- Ta3VPt4 (space group I4/mmm): HISS DOS within ~0.4 eV of E_F 0.341 states/eV per atom, max. Γ phonon freq. (computed cell) 250.8 cm^-1, enthalpy of mixing ΔH_mix from the P4/mmm end members VPt and TaPt -29.43 meV per atom
- Zr2P (space group P4/nmm): r2SCAN+SOC DOS within ~0.4 eV of E_F 0.545 states/eV per atom
- TiNb3Pd8 (space group Immm): PBEsol DOS within ~0.4 eV of E_F 0.605 states/eV per atom, max. Γ phonon freq. (computed cell) 232.0 cm^-1
- CaRu2S2O4 (space group C2): LDA DOS within ~0.4 eV of E_F 0.715 states/eV per atom, maximum spin magnetic moment on a single atom 0.000 μ_B